KVO₃ (Pma2) / r2SCAN / D_calc 2.80 g/cm3 / energy above the lowest-energy combination of other phases 35 meV per atom / cohesive energy 5.32 eV per atom [measured: KVO3 (orthorhombic, Pbcm): density 2.9 g/cm³ (directly measured)]
Mn₂NSe (Cmcm) / r2SCAN / D_calc 5.08 g/cm3 / energy above the lowest-energy combination of other phases 103 meV per atom / cohesive energy 4.10 eV per atom / DOS at the Fermi level 0.23 per eV per atom
K₂InGaSn₄ (Cc) / r2SCAN / D_calc 5.00 g/cm3 / cohesive energy 2.76 eV per atom
Ti₄V₄Fe₁₅Si₉ (R3m) / r2SCAN / D_calc 6.98 g/cm3 / energy above the lowest-energy combination of other phases 56 meV per atom / cohesive energy 5.07 eV per atom / DOS at the Fermi level 0.02 per eV per atom
InAsS (Pnma) / r2SCAN+rVV10 / D_calc 4.98 g/cm3 / energy above the lowest-energy combination of other phases 58 meV per atom / cohesive energy 3.38 eV per atom
SrCo₂Ga₃Al₆ (P6/mmm) / r2SCAN / D_calc 4.61 g/cm3 / energy above the lowest-energy combination of other phases 68 meV per atom / cohesive energy 3.80 eV per atom / DOS at the Fermi level 0.14 per eV per atom
HfZr₂TiO₈ (P1̄) / r2SCAN / D_calc 6.94 g/cm3 / energy above the lowest-energy combination of other phases 50 meV per atom / cohesive energy 7.37 eV per atom
YAlTeO₆ (P3̄1c) / r2SCAN / D_calc 5.28 g/cm3 / energy above the lowest-energy combination of other phases -11 meV per atom / cohesive energy 5.60 eV per atom
In₆TeO₁₂ (R3̄) / r2SCAN / D_calc 7.16 g/cm3 / energy above the lowest-energy combination of other phases 4 meV per atom / cohesive energy 4.39 eV per atom
W₅MoTe₁₂ (P6̄2m) / HSE06 / D_calc 8.65 g/cm3 / energy above the lowest-energy combination of other phases 26 meV per atom
KBeZn12 (Fm-3c) / MS2 / D_calc 6.56 g/cm3 / DOS at the Fermi level 0.13 per eV per atom
monoclinic Cr₃Te₄ / r2SCAN / D_calc 6.30 g/cm3 / energy above the lowest-energy combination of other phases -14 meV per atom / cohesive energy 3.25 eV per atom / DOS at the Fermi level 0.32 per eV per atom
MgGeF6 (R-3) / r2SCAN / D_calc 3.68 g/cm3 / energy above the lowest-energy combination of other phases -120 meV per atom / cohesive energy 4.50 eV per atom
CsTaW6SbO24(NO2) (R3) / r2SCAN+U / D_calc 5.94 g/cm3 / energy above the lowest-energy combination of other phases 41 meV per atom
Ta₇CrFe₈Sb₈ (F4̄3m) / r2SCAN / D_calc 11.00 g/cm3 / energy above the lowest-energy combination of other phases 52 meV per atom / cohesive energy 5.00 eV per atom / DOS at the Fermi level 0.35 per eV per atom
NiGeO3 (Pnma) / r2SCAN+U / D_calc 5.58 g/cm3 / energy above the lowest-energy combination of other phases 37 meV per atom
SrThV₂O₈ (Pc) / r2SCAN / D_calc 5.47 g/cm3 / energy above the lowest-energy combination of other phases 21 meV per atom / cohesive energy 6.52 eV per atom
NaCoO2 (Pna21) / r2SCAN+U / D_calc 3.76 g/cm3 / energy above the lowest-energy combination of other phases 128 meV per atom
LiAlSi (F4̄3m) / r2SCAN / D_calc 1.97 g/cm3 / energy above the lowest-energy combination of other phases 152 meV per atom / cohesive energy 3.38 eV per atom
PbO2 (Fm-3m) / r2SCAN / D_calc 10.51 g/cm3 / energy above the lowest-energy combination of other phases 118 meV per atom / cohesive energy 3.64 eV per atom / DOS at the Fermi level 0.13 per eV per atom [measured: PbO2 (P42/mnm): cohesive energy 970.7 kJ/mol, or 3.354 eV per atom (standard enthalpy of atomisation at 298 K); PbO2 (β, P42/mnm): density 9.375 g/cm³ (single crystal)]
Nb₅GaSn₂ (I4/mcm) / r2SCAN+rVV10 / D_calc 8.78 g/cm3 / energy above the lowest-energy combination of other phases -22 meV per atom / cohesive energy 5.77 eV per atom / DOS at the Fermi level 0.56 per eV per atom
YS₂ (P2₁/c) / r2SCAN+rVV10 / D_calc 4.24 g/cm3 / cohesive energy 5.54 eV per atom [measured: YS2 (phase not stated): density 4.35 g/cm³ (x-ray)]
Sr2AgCuO4 (C2/m) / r2SCAN+U / D_calc 5.64 g/cm3 / energy above the lowest-energy combination of other phases 51 meV per atom
BaZnSbP (P4/nmm) / rev-vdW-DF2 / D_calc 5.68 g/cm3 / energy above the lowest-energy combination of other phases 37 meV per atom / DOS at the Fermi level 0.13 per eV per atom
Co₃B₄ (P4̄m2) / r2SCAN / D_calc 6.89 g/cm3 / cohesive energy 5.68 eV per atom / DOS at the Fermi level 0.44 per eV per atom
Na₃Mg₆Sc(PO₄)₆ (R3̄c) / r2SCAN / D_calc 3.36 g/cm3 / cohesive energy 5.43 eV per atom
Rb₂KCu₃P₂ (R3̄m) / r2SCAN+rVV10 / D_calc 3.91 g/cm3 / energy above the lowest-energy combination of other phases 33 meV per atom / cohesive energy 3.12 eV per atom
MnTi2O4 (Fd-3m) / r2SCAN / D_calc 4.56 g/cm3 / energy above the lowest-energy combination of other phases 39 meV per atom / cohesive energy 6.24 eV per atom / DOS at the Fermi level 0.44 per eV per atom [measured: density 4.37 g/cm³ (spinel, pycnometry)]
Ni₂Te₃O₈ (C2/c) / r2SCAN / D_calc 5.70 g/cm3 / energy above the lowest-energy combination of other phases -19 meV per atom / cohesive energy 4.12 eV per atom
B₂P₂O₇F₂ (P3) / r2SCAN / D_calc 2.78 g/cm3 / energy above the lowest-energy combination of other phases 28 meV per atom / cohesive energy 5.67 eV per atom
PtSi₃P₄ (I4̄2m) / r2SCAN / D_calc 4.59 g/cm3 / energy above the lowest-energy combination of other phases 131 meV per atom / cohesive energy 4.43 eV per atom
Tl4AgGaTe4 (P-42m) / r2SCAN / D_calc 7.17 g/cm3 / cohesive energy 2.64 eV per atom